Computed values

vanadium–rhenium neutral-atom pair in isolation, lowest electronic state found, relative to the separate atoms by scalar-relativistic PBE0 (remark: not checked against measurements; lacks spin-orbit coupling, which matters here) → interaction energy (1.6 Å apart) 0.094 eV, interaction energy (1.8 Å apart) -2.064 eV